{"formula": "cubic OSZr(001) slab", "case": "11.4 Å thick film", "xc": "HSE06", "electron affinity [eV]": 2.39}
{"formula": "α-OPb", "case": "2D form, thickness of 3 layers", "xc": "HSE06@PBE", "electron affinity [eV]": 2.40}